gaseous RhMeF2⁺, quartet, cation of: difluoro(methyl)rhodium by ωB97X-D3(BJ) => Hirshfeld atomic charge of Rh 1.01 e, Hirshfeld charge of the methyl ligand 0.30 e, Hirshfeld charge q(F) per atom -0.15 e, Hirshfeld spin population on the Rh atom 2.25, Hirshfeld spin population of the methyl group 0.09, spin population (Hirshfeld) of each fluorine atom 0.33
gaseous Rh(C4H6), name: (butadiene)rhodium by ωB97X-D3(BJ) => Hirshfeld atomic charge of Rh 0.24 e, Hirshfeld charge on the butadiene ligand -0.24 e, Hirshfeld spin population on the Rh atom 0.86, Hirshfeld spin population on the butadiene ligand 0.14
gaseous Rh(NH2)(chd), name: amido(1,3-cyclohexadiene)rhodium by ωB97X-D3(BJ) => Hirshfeld atomic charge of Rh 0.31 e, Hirshfeld charge of the amido ligand -0.22 e, Hirshfeld charge on the 1,3-cyclohexadiene ligand -0.09 e
gaseous Rh(CO)(NO), name: carbonyl(nitrosyl)rhodium by ωB97X-D3(BJ) => Hirshfeld atomic charge of Rh 0.20 e, net Hirshfeld charge on coordinated CO -0.09 e, Hirshfeld charge on the nitrosyl ligand -0.11 e
gaseous Rh(thd)(CO), name: carbonyl(2,2,6,6-tetramethyl-3,5-heptanedionato)rhodium by ωB97X-D3(BJ) => Hirshfeld atomic charge of Rh 0.26 e, Hirshfeld charge on the 2,2,6,6-tetramethyl-3,5-heptanedionato ligand -0.18 e, net Hirshfeld charge on coordinated CO -0.08 e
gaseous RhMe(CO)3, name: tricarbonyl(methyl)rhodium by ωB97X-D3(BJ) => Hirshfeld atomic charge of Rh 0.18 e, Hirshfeld charge of the methyl ligand -0.20 e, least positive Hirshfeld partial charge among the CO ligands -0.04 e, highest q_Hirshfeld among the carbonyl ligands 0.03 e
gaseous Rh(SiH3), name: (silyl)rhodium by ωB97X-D3(BJ) => Hirshfeld atomic charge of Rh 0.20 e, q_Hirshfeld(SiH3) -0.20 e, Hirshfeld spin population on the Rh atom 1.89, Hirshfeld spin population on the SiH₃ ligand 0.11
gaseous RhI2, name: rhodium diiodide by ωB97X-D3(BJ) (remark: a ground state's spin is unsure) => Hirshfeld atomic charge of Rh 0.36 e, Hirshfeld charge q(I) per atom -0.18 e, Hirshfeld spin population on the Rh atom 2.31, spin population (Hirshfeld) of each iodine atom 0.34